Crystal	Space group	Functional	Mean electron effective mass [m_e]
CuAl2SbSe2	I-4m2	DFT-r2SCAN	0.15